DFT results

Pb2TiNbO6 (space group P4/mmm, no. 123), -2.25% (001) biaxial strain by PBE => lattice strain perpendicular to the (001) planes 1.821 %